Relaxed structures from a DFT study of Fe on Ga's site at the perfect screw dislocation in GaAs (F-43m)

They can include metastable forms and reference structures, such as a clean host or a free molecule. Learned potentials proposed many of the starting structures, and made any amorphous part.

The defect in the dipole's cell (As288FeGa287, charge +2, net moment 3.2 μB), relaxed in r2SCAN:
576
Lattice="21.2493 -19.6576 2.0034 20.655 19.6576 -2.0062 0 0 16.0337" pbc="T T T"
Ga 30.107 10.24 -0.983
As 27.776 9.471 -0.761
Ga 13.836 6.886 -0.672
As 13.842 9.341 -0.744
As 25.462 6.196 -0.569
Ga 16.153 10.178 -0.597
Ga 23.121 10.264 -0.574
As 16.151 12.635 -0.563
Ga 25.429 13.56 -0.602
As 18.508 6.125 -0.503
Ga 20.816 6.968 -0.489
As 20.808 9.423 -0.533
As 23.113 12.721 -0.513
Ga 18.46 13.476 -0.478
Ga 18.535 3.673 -0.355
As 18.436 15.931 -0.331
Ga 20.737 16.784 -0.303
Ga 16.426 0.381 -0.037
Ga 40.727 0.402 0.022
As 20.662 19.234 -0.036
As 27.865 -0.408 0.094
Ga 5.79 0.483 0.108
As 25.702 -3.665 0.41
Ga 14.121 -2.953 0.386
As 5.689 2.922 0.386
Ga 35.989 3.614 0.406
Ga 28.018 -2.842 0.509
As 33.669 2.744 0.546
Ga 8.004 3.694 0.624
As 11.852 -3.88 0.693
As 8.009 6.16 0.74
Ga 11.812 -6.294 0.77
As 30.399 -6.947 0.853
Ga 31.291 6.953 0.882
As 10.334 9.398 0.991
As 31.289 9.409 0.97
As 9.459 -6.965 1.113
Ga 10.329 6.935 1.07
Ga 32.702 -6.134 1.195
Ga 28.912 3.772 1.221
As 28.95 6.214 1.197
Ga 12.663 10.174 1.209
As 32.676 -3.634 1.276
As 12.726 2.783 1.335
Ga 26.612 10.285 1.282
As 15.016 6.089 1.376
Ga 24.294 7.003 1.445
As 17.322 9.379 1.423
As 24.293 9.459 1.415
As 26.614 12.745 1.356
Ga 14.977 13.452 1.424
Ga 7.042 -2.766 1.521
Ga 15.028 3.631 1.526
As 21.986 6.16 1.524
Ga 17.328 6.922 1.477
Ga 19.634 10.218 1.471
As 19.624 12.673 1.52
Ga 21.933 13.516 1.514
As 4.741 -3.637 1.578
Ga 35.016 -2.914 1.579
As 26.629 2.931 1.574
As 10.713 -0.568 1.662
As 19.707 2.852 1.686
Ga 22.005 3.705 1.667
As 21.9 15.969 1.672
As 34.845 -0.466 1.885
Ga 12.945 0.369 1.923
Ga 26.609 0.497 1.932
As 17.503 -0.452 2.031
As 24.36 -0.397 2.017
Ga 2.284 0.439 1.998
Ga 19.793 0.405 1.98
Ga 37.194 0.378 1.996
As 6.96 -0.331 2.092
As 20.008 -16.805 2.287
Ga 22.312 -15.953 2.305
As 22.201 -3.689 2.305
Ga 17.569 -2.904 2.284
Ga 24.505 -2.844 2.349
As 22.285 -13.499 2.446
As 15.269 -3.751 2.408
As 37.164 2.818 2.37
Ga 4.535 3.729 2.407
Ga 17.63 -12.741 2.487
Ga 24.596 -12.665 2.522
As 17.621 -10.282 2.543
Ga 19.935 -9.444 2.497
As 19.923 -6.985 2.45
Ga 15.279 -6.205 2.542
Ga 22.233 -6.146 2.459
As 15.311 -13.58 2.576
As 24.592 -10.206 2.556
As 26.906 -6.912 2.624
Ga 10.611 -2.913 2.613
Ga 26.905 -9.37 2.692
As 29.244 -3.642 2.657
As 9.176 3.013 2.725
Ga 32.524 3.621 2.696
Ga 12.966 -9.476 2.753
As 12.967 -7.027 2.771
Ga 29.238 -6.121 2.811
As 32.472 6.088 2.812
Ga 30.111 10.247 3.027
Ga 9.077 0.608 3.069
As 11.522 6.105 3.141
As 33.915 -7.027 3.19
Ga 8.288 -6.098 3.181
As 30.14 3.008 3.197
Ga 11.524 3.638 3.236
Ga 27.778 7.002 3.247
Ga 13.839 6.914 3.337
As 13.831 9.376 3.263
As 27.783 9.459 3.252
As 8.313 -3.628 3.358
Ga 31.539 -2.955 3.367
As 25.461 6.195 3.445
Ga 16.149 10.189 3.409
Ga 23.116 10.256 3.434
As 16.143 12.647 3.44
Ga 25.424 13.551 3.399
As 18.5 6.113 3.504
Ga 20.809 6.959 3.519
As 20.804 9.415 3.474
As 23.11 12.712 3.492
Ga 18.454 13.484 3.529
As 36.215 -3.748 3.557
Ga 3.545 -2.833 3.639
As 16.216 2.809 3.589
Ga 25.464 3.746 3.585
Ga 38.519 -2.902 3.687
As 23.172 2.89 3.694
Ga 18.524 3.657 3.655
As 18.427 15.94 3.676
Ga 20.728 16.792 3.708
Ga 29.834 0.734 3.819
As 38.447 -0.45 3.933
As 3.389 -0.394 3.985
As 20.952 -0.425 4.01
As 27.75 -0.399 4.011
Ga 16.262 0.371 3.976
Ga 23.223 0.442 3.987
Ga 40.744 0.404 3.99
As 20.64 19.241 3.982
As 13.936 -0.482 4.074
Ga 5.656 0.439 4.07
Ga 33.91 0.403 4.059
As 23.481 -16.771 4.286
Ga 18.826 -15.998 4.319
As 18.734 -3.728 4.302
Ga 21.032 -2.876 4.279
Ga 18.758 -6.183 4.448
As 25.679 -3.654 4.426
Ga 14.076 -2.927 4.393
As 5.711 2.907 4.395
Ga 36 3.642 4.441
As 18.8 -13.542 4.471
As 25.762 -13.475 4.533
Ga 21.114 -12.7 4.458
As 21.103 -10.242 4.504
Ga 23.417 -9.407 4.544
As 16.45 -7.023 4.531
As 23.405 -6.948 4.49
Ga 27.998 -2.856 4.545
As 31.706 -0.614 4.477
Ga 14.147 -12.767 4.628
Ga 16.455 -9.478 4.563
Ga 25.719 -6.117 4.587
As 33.687 2.802 4.63
Ga 28.075 -12.66 4.707
As 14.142 -10.315 4.705
As 28.075 -10.207 4.717
As 11.743 -3.662 4.679
Ga 7.998 3.83 4.684
Ga 11.758 -6.147 4.77
As 7.988 6.252 4.764
Ga 30.402 -9.437 4.948
As 30.412 -6.981 4.871
Ga 31.29 6.934 4.889
As 10.34 9.405 5.003
As 31.286 9.395 4.971
As 9.449 -6.947 5.128
Ga 10.334 6.947 5.078
Ga 32.765 -6.312 5.198
As 28.96 6.171 5.218
As 32.809 -3.89 5.281
Ga 12.667 10.17 5.252
Ga 26.601 10.287 5.283
As 12.719 2.733 5.373
Ga 28.927 3.72 5.35
As 15.01 6.072 5.38
As 17.32 9.375 5.426
As 24.288 9.454 5.423
As 26.599 12.74 5.364
Ga 14.985 13.441 5.447
Ga 7.06 -2.809 5.495
Ga 15.025 3.607 5.542
As 21.981 6.159 5.533
Ga 17.323 6.916 5.484
Ga 24.288 7 5.459
Ga 19.632 10.218 5.477
As 19.626 12.676 5.523
Ga 21.938 13.521 5.519
As 4.745 -3.653 5.578
Ga 35.083 -2.954 5.584
As 26.621 2.918 5.602
Ga 9.041 0.555 5.674
As 19.705 2.851 5.693
Ga 22.003 3.706 5.68
As 21.91 15.978 5.674
As 35.145 -0.502 5.924
As 17.497 -0.461 5.981
As 6.832 -0.389 6.022
As 24.367 -0.395 6.033
Ga 2.279 0.44 6.04
Ga 19.776 0.402 5.963
Ga 37.391 0.382 6.008
Ga 26.632 0.485 5.99
Ga 12.851 0.328 6.138
As 20.006 -16.807 6.289
Ga 22.309 -15.96 6.306
As 22.196 -3.689 6.322
Ga 17.557 -2.91 6.279
As 15.259 -3.761 6.388
Ga 24.496 -2.84 6.376
As 37.2 2.814 6.378
Ga 4.532 3.728 6.388
As 22.286 -13.505 6.452
Ga 17.633 -12.731 6.499
Ga 24.597 -12.668 6.531
Ga 19.935 -9.44 6.509
As 19.922 -6.984 6.464
Ga 15.274 -6.215 6.536
Ga 22.232 -6.146 6.473
As 15.317 -13.563 6.602
As 17.622 -10.276 6.557
As 24.587 -10.213 6.564
As 26.896 -6.94 6.627
As 29.229 -3.685 6.649
Ga 12.96 -9.483 6.726
Ga 26.905 -9.399 6.695
As 12.957 -7.029 6.717
As 9.17 2.867 6.658
Ga 29.22 -6.146 6.809
Ga 10.609 -3.015 6.825
Ga 32.433 3.648 6.77
As 32.461 6.108 6.838
As 31.682 -0.643 7.013
Ga 30.105 10.235 7.032
As 10.696 -0.59 7.085
As 11.507 6.097 7.145
Ga 8.266 -6.107 7.2
Ga 31.578 -3.073 7.194
Ga 11.479 3.635 7.212
Ga 27.765 7.021 7.24
As 27.774 9.467 7.246
As 33.919 -7.035 7.263
As 30.125 2.852 7.299
Ga 13.837 6.884 7.344
As 13.843 9.337 7.273
As 8.27 -3.65 7.397
Ga 16.154 10.175 7.419
Ga 23.118 10.265 7.442
Ga 25.426 13.565 7.409
As 18.506 6.125 7.514
As 25.458 6.188 7.453
Ga 20.814 6.968 7.529
As 20.806 9.424 7.483
As 16.153 12.631 7.453
As 23.111 12.723 7.502
Ga 18.461 13.475 7.539
As 36.224 -3.762 7.595
Ga 3.559 -2.822 7.64
As 16.239 2.816 7.606
Ga 25.469 3.737 7.62
Ga 38.523 -2.909 7.71
As 23.168 2.89 7.706
Ga 18.535 3.672 7.665
As 18.441 15.929 7.686
Ga 20.74 16.785 7.714
Ga 33.846 0.334 7.867
As 38.469 -0.461 8.002
As 3.485 -0.379 7.997
As 20.915 -0.42 8.018
As 27.778 -0.396 8.014
Ga 16.427 0.381 7.982
Ga 23.198 0.442 7.994
Ga 40.746 0.404 8.029
As 20.665 19.235 7.981
As 14.187 -0.504 8.062
Ga 5.789 0.483 8.124
As 23.475 -16.767 8.296
Ga 18.844 -15.986 8.33
As 18.717 -3.721 8.31
Ga 21.016 -2.871 8.287
Ga 29.988 0.554 8.344
As 25.691 -3.664 8.43
Ga 14.121 -2.954 8.403
As 5.688 2.923 8.402
Ga 35.989 3.616 8.434
As 18.81 -13.535 8.478
As 25.764 -13.474 8.544
Ga 21.12 -12.697 8.464
As 21.107 -10.241 8.511
As 16.437 -7.014 8.542
As 23.408 -6.95 8.498
Ga 18.748 -6.177 8.457
Ga 28.001 -2.823 8.531
Ga 14.135 -12.744 8.646
Ga 16.446 -9.471 8.575
Ga 23.419 -9.407 8.554
Ga 25.721 -6.121 8.592
As 33.679 2.738 8.601
Ga 8.004 3.693 8.64
As 14.124 -10.282 8.716
As 28.076 -10.189 8.743
As 11.852 -3.882 8.71
Ga 28.072 -12.638 8.751
Ga 11.81 -6.297 8.786
As 8.009 6.158 8.757
As 30.408 -6.964 8.876
Ga 31.286 6.966 8.906
Ga 30.41 -9.427 8.961
As 10.336 9.392 9.011
As 31.291 9.42 8.987
As 9.458 -6.968 9.127
Ga 10.329 6.932 9.089
Ga 32.725 -6.188 9.221
As 28.942 6.251 9.212
Ga 12.668 10.158 9.234
As 32.729 -3.713 9.309
Ga 28.952 3.826 9.287
Ga 26.607 10.298 9.287
As 12.725 2.783 9.353
As 15.015 6.09 9.395
As 17.321 9.379 9.442
As 24.292 9.462 9.429
As 26.612 12.754 9.365
Ga 14.983 13.442 9.446
Ga 7.04 -2.765 9.537
Ga 15.027 3.632 9.544
As 21.984 6.161 9.542
Ga 17.328 6.923 9.495
Ga 24.292 7.006 9.464
Ga 19.633 10.219 9.489
As 19.623 12.674 9.539
Ga 21.932 13.517 9.532
As 4.738 -3.634 9.592
Ga 35.052 -2.936 9.594
As 26.664 2.909 9.602
As 10.712 -0.567 9.678
As 19.707 2.853 9.707
Ga 22.006 3.706 9.693
As 21.898 15.97 9.692
As 34.945 -0.487 9.901
Ga 12.945 0.369 9.94
As 24.35 -0.393 10.033
Ga 2.286 0.439 10.015
Ga 19.789 0.406 10.015
Ga 26.619 0.445 9.971
Ga 37.257 0.378 10.006
As 17.5 -0.451 10.056
As 6.957 -0.33 10.109
As 20.014 -16.804 10.302
Ga 22.315 -15.951 10.32
As 22.195 -3.69 10.322
Ga 17.568 -2.903 10.304
As 15.268 -3.749 10.426
Ga 24.494 -2.837 10.369
As 37.183 2.818 10.386
Ga 4.536 3.73 10.424
As 22.287 -13.497 10.463
Ga 17.63 -12.74 10.505
Ga 24.598 -12.663 10.539
Ga 19.934 -9.443 10.514
As 19.922 -6.986 10.467
Ga 22.23 -6.145 10.476
As 15.313 -13.579 10.599
As 17.621 -10.282 10.56
As 24.593 -10.204 10.572
As 26.91 -6.909 10.638
Ga 15.279 -6.203 10.559
As 29.269 -3.635 10.649
Ga 10.612 -2.911 10.628
Ga 26.906 -9.367 10.708
As 9.175 3.013 10.743
Ga 32.481 3.655 10.731
Ga 12.967 -9.471 10.77
As 12.968 -7.023 10.787
Ga 29.239 -6.107 10.817
As 32.482 6.117 10.833
Ga 30.054 0.61 10.925
Ga 30.111 10.263 11.04
Ga 9.075 0.607 11.085
As 33.924 -7.05 11.224
Ga 8.288 -6.094 11.194
As 30.138 3.022 11.244
As 11.522 6.105 11.16
Ga 27.763 7.052 11.248
Ga 31.588 -2.953 11.341
Ga 11.523 3.638 11.254
As 13.831 9.374 11.291
As 27.777 9.496 11.26
As 8.313 -3.625 11.373
Ga 13.839 6.913 11.359
Ga 16.15 10.188 11.43
Ga 25.425 13.551 11.416
As 18.5 6.115 11.522
As 25.465 6.197 11.457
Ga 20.81 6.961 11.537
As 20.805 9.417 11.491
Ga 23.117 10.259 11.45
As 16.142 12.645 11.466
As 23.111 12.713 11.509
As 36.226 -3.761 11.584
As 16.215 2.811 11.608
Ga 25.485 3.74 11.589
Ga 18.453 13.483 11.551
Ga 38.525 -2.907 11.708
Ga 3.543 -2.833 11.658
As 23.186 2.893 11.712
Ga 18.523 3.659 11.673
As 18.423 15.94 11.702
Ga 20.725 16.791 11.73
As 38.463 -0.455 11.961
As 3.386 -0.393 12.005
As 20.974 -0.418 12.037
As 27.946 -0.323 11.951
Ga 16.261 0.373 11.997
Ga 23.254 0.446 12.02
Ga 33.956 0.375 12.026
Ga 40.754 0.403 12.014
As 20.636 19.241 12.01
As 13.936 -0.48 12.092
Ga 5.654 0.44 12.089
As 31.748 -0.609 12.214
As 23.483 -16.77 12.302
Ga 18.837 -15.993 12.335
As 18.741 -3.722 12.321
Ga 21.04 -2.869 12.299
As 25.7 -3.636 12.427
Ga 14.078 -2.923 12.411
As 5.71 2.908 12.413
As 18.807 -13.537 12.487
As 25.762 -13.474 12.55
Ga 21.119 -12.695 12.475
As 21.108 -10.237 12.52
As 16.455 -7.015 12.548
As 23.413 -6.939 12.503
Ga 18.763 -6.177 12.466
Ga 28.002 -2.768 12.49
Ga 36.006 3.646 12.45
Ga 14.153 -12.751 12.647
Ga 16.461 -9.47 12.581
Ga 23.422 -9.399 12.56
Ga 25.727 -6.099 12.597
As 33.705 2.792 12.614
Ga 28.075 -12.658 12.723
As 14.149 -10.301 12.723
As 28.075 -10.205 12.733
As 11.744 -3.656 12.695
Ga 7.998 3.832 12.701
Ga 11.76 -6.139 12.786
As 7.988 6.254 12.78
As 30.408 -6.974 12.882
Ga 31.291 6.971 12.895
Ga 30.401 -9.431 12.963
As 10.337 9.411 13.02
As 31.293 9.425 12.986
As 9.45 -6.934 13.144
Ga 10.333 6.952 13.095
Ga 32.76 -6.312 13.218
As 28.95 6.253 13.206
As 32.804 -3.896 13.286
Ga 28.944 3.823 13.294
Ga 12.663 10.181 13.275
Ga 26.602 10.292 13.305
As 12.719 2.734 13.391
As 15.011 6.072 13.4
As 17.321 9.376 13.446
As 24.289 9.457 13.439
As 26.6 12.743 13.384
Ga 7.061 -2.809 13.512
As 21.984 6.161 13.548
Ga 17.323 6.916 13.503
Ga 24.292 7.002 13.467
Ga 19.634 10.218 13.495
As 19.628 12.675 13.542
Ga 14.976 13.448 13.468
Ga 21.939 13.52 13.537
As 4.746 -3.653 13.595
Ga 35.07 -2.961 13.598
As 26.664 2.936 13.601
Ga 15.024 3.608 13.56
Ga 9.04 0.555 13.691
As 19.707 2.853 13.708
Ga 22.006 3.708 13.688
As 21.911 15.977 13.693
As 35.141 -0.508 13.935
As 17.504 -0.457 13.999
As 6.832 -0.389 14.039
As 24.48 -0.366 14.036
Ga 19.786 0.404 13.981
Ga 37.384 0.378 14.029
Ga 26.801 0.489 13.969
Ga 2.276 0.439 14.063
Ga 12.848 0.329 14.156
As 20.012 -16.807 14.306
Ga 22.313 -15.959 14.324
As 22.222 -3.673 14.336
Ga 17.563 -2.905 14.297
As 15.264 -3.754 14.406
Ga 24.527 -2.816 14.38
As 37.202 2.814 14.388
Ga 4.532 3.729 14.406
As 22.289 -13.503 14.469
Ga 17.64 -12.725 14.514
Ga 24.599 -12.665 14.548
Ga 19.942 -9.432 14.525
As 19.933 -6.974 14.48
Ga 22.244 -6.133 14.486
As 15.327 -13.556 14.615
As 17.629 -10.268 14.573
As 24.589 -10.209 14.58
As 26.897 -6.932 14.638
Ga 15.28 -6.207 14.553
As 29.214 -3.661 14.625
Ga 12.967 -9.466 14.741
Ga 26.907 -9.392 14.709
As 12.962 -7.015 14.733
As 31.626 -0.58 14.743
As 9.17 2.868 14.674
Ga 32.494 3.702 14.722
Ga 29.215 -6.123 14.814
Ga 10.61 -3.013 14.842
As 32.481 6.15 14.837
Ga 31.544 -3.002 15.145
As 10.694 -0.589 15.104
Ga 8.267 -6.104 15.219
Fe 29.693 0.703 15.158
As 30.154 3.031 15.223
Ga 11.478 3.637 15.228
As 11.506 6.099 15.161
As 33.909 -7.022 15.289
Ga 27.772 7.025 15.259
As 8.271 -3.647 15.414
As 36.204 -3.755 15.621
As 16.24 2.816 15.622
Ga 25.466 3.744 15.587
Ga 38.506 -2.908 15.732
Ga 3.56 -2.825 15.659
As 23.172 2.891 15.714
Ga 33.768 0.339 15.825
As 38.442 -0.46 16.035
As 3.487 -0.381 16.017
As 20.948 -0.414 16.025
Ga 23.246 0.441 15.981
As 14.186 -0.503 16.078
As 23.475 -16.767 16.315
Ga 18.845 -15.986 16.345
As 18.729 -3.714 16.325
Ga 21.031 -2.865 16.298
As 18.812 -13.534 16.494
Ga 21.122 -12.695 16.481
As 21.109 -10.24 16.528
As 23.411 -6.948 16.514
Ga 18.756 -6.17 16.473
As 25.765 -13.472 16.561
Ga 16.456 -9.459 16.59
Ga 23.421 -9.405 16.57
As 16.445 -7.004 16.557
Ga 25.724 -6.121 16.607
Ga 14.153 -12.719 16.654
As 14.134 -10.263 16.73
Ga 28.072 -12.634 16.767
As 28.076 -10.183 16.758
Ga 30.408 -9.415 16.976
